Al4Fe16Ge3O32 (P1) | HSE | volume 10 Å³ per atom
palladium sulfide Pd6S (P-31c) | r²SCAN | theoretical band gap 0.0 eV